DFT results

Q: What does rev-vdW-DF2 give for Cs2Ta3I5Cl4 (C2/m) (remark: the crystal is unstable)?
A: The ΔE for release of solid I is 0.60 eV per I atom.

Task: estimate the r2SCAN meta-GGA result for HfIrGe (P31m) (spin polarization neglected).
Answer: density ρ 14.93 g/cm³, E_coh 6.68 eV per atom and N(EF) 0.44 per eV per atom